{"compound": "trigonal Ta₃Nb₂Mo₂P₇", "space_group": "P3m1, #156", "system": "substitutional hafnium impurity at the niobium site (site 2 of 2), 1 in every 6 substituted", "method": "BEEF-vdW", "density of states within about 0.4 eV of the Fermi energy [states/eV per atom]": 0.354}
{"compound": "monoclinic In₃GaAl₈As₁₂", "space_group": "Cm, #8", "method": "DFT-PBEsol", "mean atomic volume [Å^3/atom]": 24.1}
{"compound": "monoclinic OsBiSe (010) surface", "space_group": "P2₁/c, #14", "system": "d_slab = 16.0 Å", "method": "WC", "VBM depth below vacuum [eV]": 4.52}
{"compound": "CrCo4", "space_group": "I4/m", "system": "(001) surface, 6.9 Å film", "method": "PET-OMat-S (machine-learned potential)", "E_surf [J/m2]": 2.74}
{"compound": "PdSnSe3", "space_group": "C2/m", "method": "r2SCAN+rVV10", "cell parameter a [Å]": 15.34, "cell length b [Å]": 3.756, "length of lattice vector c [Å]": 9.598}
{"compound": "La2YNi2B2N3", "space_group": "I4/mmm", "method": "r2SCAN+rVV10", "mean atomic volume [Å^3/atom]": 13.3}
{"compound": "tetragonal Fr₂KCdF₆", "space_group": "I4/m, #87", "system": "substitutional oxygen impurity at the fluorine site (site 1 of 2), 1 in every 18 substituted", "method": "r2SCAN+D3(BJ)-ATM", "remark": "doubtful: it includes the strain energy of another functional's geometry", "substitution energy E_sub [eV]": 3.91}
{"compound": "chalcopyrite CuGaTe₂", "space_group": "I-42d, #122", "method": "DFT-PBEsol", "E_f [eV per atom]": -0.25, "observed": "formation enthalpy = -168.2 kJ/mol"}
{"compound": "MoIr2", "space_group": "I41/amd", "system": "(101) surface, 7.6 Å film", "method": "DFT-r2SCAN", "mean nearest-neighbor separation [Å]": 2.592, "separation of the film's two opposite outermost atomic planes [Å]": 6.919, "smallest interatomic separation [Å]": 2.535}
{"compound": "tetragonal HfZr₂CN₂", "space_group": "I4/mmm, #139", "method": "r2SCAN+D3(BJ)", "density of states within about 0.2 eV of the Fermi energy [states/eV per atom]": 0.250}
{"compound": "triclinic Ag₂CuAsO₄", "space_group": "P1, #1", "system": "substitutional sulfur impurity at the oxygen site (site 3 of 4), 1 in every 16 substituted", "method": "AM05", "calculated HOMO-LUMO energy gap ΔEHL [eV]": 0.044}
{"compound": "orthorhombic TlSn₂Br₅", "space_group": "Fmmm, #69", "system": "substitutional antimony impurity at the tin site, 1 in every 8 substituted", "method": "PET-OMat-S (machine-learned potential)", "substitution energy E_sub [eV]": 1.56}
{"compound": "tetragonal Rb₃MnH₅", "space_group": "I4/mcm, #140", "system": "neutral hydrogen monovacancy (1-fold site), 36-atom supercell", "method": "HLE17", "remark": "not the ground state; doubtful: the run may have ended in a false, metastable or unconverged electronic or spin state", "total magnetic moment per cell [μB]": 9, "maximum local spin moment [μB]": 4.577}
{"compound": "tetragonal Ca₂ScPd₃As₄", "space_group": "P-4m2, #115", "system": "substitutional titanium impurity at the scandium site, 1 in every 4 substituted", "method": "BEEF-vdW", "density of states within about 0.4 eV of the Fermi energy [states/eV per atom]": 0.365}
{"compound": "orthorhombic Y₃WO₇", "space_group": "C222₁, #20", "system": "neutral tungsten monovacancy, 44-atom supercell", "method": "DFT-PBEsol", "density of states within about 0.4 eV of the Fermi energy [states/eV per atom]": 0.412}
{"compound": "Mg₂Sc₃Pd₄", "system": "(0001)-cut slab, ~9 Å thick, indexed on the ordered crystal's axes, outermost Sc replaced by Y", "method": "DFT-PBEsol", "work function [eV]": 2.61}
{"compound": "tetragonal PdZn₈", "space_group": "I4/mmm, #139", "method": "DFT-r2SCAN", "E_f [eV per atom]": -0.14}
{"compound": "trigonal BaRhBiO₆", "space_group": "P312, #149", "system": "neutral interstitial bismuth, 27-atom supercell", "method": "DFT-PBEsol", "total magnetic moment per cell [μB]": 1, "maximum local spin moment [μB]": 0.186}
{"compound": "hexagonal Hf₂Ni₁₂P₇", "space_group": "P-6, #174", "system": "substitutional titanium impurity at the hafnium site (15-fold site), 1 in every 4 substituted", "method": "AM05", "density of states within about 0.4 eV of the Fermi energy [states/eV per atom]": 0.501}
{"compound": "monoclinic Y₂CuSe", "space_group": "P2₁/m, #11", "system": "neutral interstitial yttrium, 32-atom supercell", "method": "r2SCAN+SOC", "density of states within about 0.4 eV of the Fermi energy [states/eV per atom]": 0.580}
{"compound": "tetragonal CoNi₂Zn", "space_group": "P4/mmm, #123", "method": "DFT-PBEsol", "lowest zone-center optical phonon frequency (negative if imaginary) [cm-1]": 146.8}
{"compound": "chalcopyrite ZnGeAs₂", "method": "PET-MAD-S 1.6 (machine-learned potential)", "elastic modulus C44 [GPa]": 51.20, "ν (Hill average)": 0.249, "longitudinal sound speed in the polycrystalline material [km s⁻¹]": 4.700, "shear sound speed (polycrystalline) [km s⁻¹]": 2.716, "Debye temperature (elastic) [K]": 317.4, "observed": "transverse speed of sound = 2.73 km/s, Debye temperature = 263 K (from elastic constants)"}
{"compound": "Ca2Pt3AgGe4", "space_group": "P-4m2", "method": "DFT-PBEsol", "density of states within about 0.4 eV of the Fermi energy [states/eV per atom]": 0.448}
{"compound": "monoclinic ZrS₃", "space_group": "P2₁/m, #11", "system": "substitutional zinc impurity at the sulfur site (site 2 of 3), 1 in every 36 substituted", "method": "HSE06+D3(BJ)", "remark": "doubtful: it includes the strain energy of another functional's geometry", "substitution energy E_sub [eV]": 1.54}
{"compound": "monoclinic Ti₂CrN₃", "space_group": "C2/m, #12", "method": "MACE-MPA-0 (machine-learned potential)", "E_f [eV per atom]": -1.32}
{"compound": "NiPS", "space_group": "Pca21", "system": "(100) surface, 10.9 Å film", "method": "HSE12s", "calculated bandgap [eV]": 0.00}
{"compound": "monoclinic Na₃Mn₂SbO₆", "space_group": "C2/m, #12", "system": "substitutional zinc impurity at the manganese site, 1 in every 6 substituted", "method": "DFT-r2SCAN", "calculated widest band gap in the vicinity of the Fermi level [eV]": 1.163, "calculated HOMO-LUMO energy gap ΔEHL [eV]": 1.163}
{"compound": "orthorhombic Sc₃As₂S (010) surface", "space_group": "Immm, #71", "system": "d_slab = 5.3 Å", "method": "MS-PBEl", "remark": "doubtful: it includes the strain energy of another functional's geometry", "E_surf [J/m2]": 0.58}
{"compound": "rhombohedral CuGeAsSe", "space_group": "R3m, #160", "method": "optPBE-vdW", "density of states within about 0.4 eV of the Fermi energy [states/eV per atom]": 0.192}
{"compound": "MgPt3", "space_group": "Pm-3m", "system": "neutral Pt vacancy, 32-atom cell, Pt-rich", "method": "DFT-HSE06", "remark": "doubtful: it includes the strain energy of another functional's geometry", "E_f [eV]": 2.02}
{"compound": "trigonal ScAuGa", "space_group": "P31m, #157", "method": "DFT (LDA)", "density of states within about 0.4 eV of the Fermi energy [states/eV per atom]": 0.366}
{"compound": "rhombohedral Sc₄RhPd₂In", "space_group": "R-3m, #166", "system": "substitutional zinc impurity at the palladium site, 1 in every 8 substituted", "method": "DFT-PBEsol", "density of states within about 0.4 eV of the Fermi energy [states/eV per atom]": 0.670}